First-principles data

We ran r²SCAN with spin–orbit coupling on holes in Ba3SrTi4O12 in I4mm and found that its Seebeck coefficient at 600 K (doping 1e+18 per cm³) is 717 μV/K, its Seebeck coefficient at 600 K (doping 1e+19 per cm³) is 519 μV/K, its Seebeck coefficient at 600 K (doping 1e+20 per cm³) is 322 μV/K and its Seebeck coefficient at 600 K (doping 1e+21 per cm³) is 136 μV/K.